## CaMgAu$_{2}$Si (I$\bar{4}$m2, #119)
HSE06 results
density of states within about 0.2 eV of the Fermi energy: 0.431 states/eV per atom